{"compound": "amorphous Si3N4 with 4.3 NH2 and 4.3 NH per nm²", "system": "reaction N-H* + MoO2(acac)2 → N-MoO(OH)(acac)2* (MoO2(acac)2 = bis(acetylacetonato)dioxomolybdenum), 2.33 nm² cell", "method": "r²SCAN+rVV10", "remark": "this method missed its lab check on barriers; its edge-sharing tetrahedra may be unusually reactive; one patch of a glass that a learned potential made; the slab has a lower form", "activation barrier from the adsorbed state [eV]": 0.88, "energy of the transition state with respect to the separated reactants [eV]": -0.32}
{"compound": "Si(100)-(2×1):Cl with one Cl on each dimer atom", "system": "etch step (*Si)2SiCl2 + Cl2(g) → (*Si)SiCl3 + *SiCl (Cl2 breaking the Si-Si back bond; once the site has reacted with 1 Cl2), cell area 1.18 nm²", "method": "ωB97M-V//r²SCAN+rVV10 with a CCSD(T) cluster correction", "remark": "not checked against measurements; includes the strain of a crowded layer", "E_ads of the reactant prior to reaction (more negative = stronger binding) [eV]": -0.21, "reaction energy relative to the separated reactants [eV]": -2.76}
{"compound": "C on S's site in free-standing monolayer WSSe (Janus 2H)", "method": "HSE06", "preferred charge state when the Fermi level lies at the middle of the band gap [e]": 0.00, "most positive thermodynamically stable charge [e]": 0.00, "lowest thermodynamically stable charge state [e]": -1}
{"compound": "CH4 on hydroxylated α-cristobalite SiO2(101) with 4.9 Q3 silanols per nm²", "system": "undissociated, 0.61 molecules/nm²", "method": "RPA@PBEsol//r²SCAN+rVV10", "remark": "the same calculation in CCSD(T)-corrected RPA+rSE missed its lab check", "adsorption energy E_ads (negative = exothermic) [eV]": -0.11}